Calculated properties

rev-vdW-DF2 predicts that Ti(NH)I3(ads) → Ti(NH)I2(ads) + I(ads) on TiN(100) with mixed N/Ti termination has a r(Ti···I) of the scissile bond in the transition structure of 4.25 angstrom, a TS imaginary mode frequency with a frozen slab (absolute value) of 17 cm^-1, a net Bader charge of the adsorbate at the transition state of -0.93 e and a ZPE correction to the forward barrier of -0.01 eV.
rev-vdW-DF2 predicts that the conversion of Al(N(CH3)2)2 and TiI4 into Al(N(CH3)2)2I and TiI3 (all adsorbed) on the aluminum-terminated (110) face of Al3Ti (remark: the saddle is only one stage's, and another may be higher; DFT didn't follow the whole path) has a r(Ti···I) of the scissile bond in the transition structure of 2.91 angstrom, a length of the forming Al-I bond in the transition state of 3.49 angstrom, a TS imaginary mode frequency with a frozen slab (absolute value) of 19 cm^-1, a net Bader charge of the adsorbate at the transition state of -2.08 e and a ZPE correction to the forward barrier of 0.01 eV.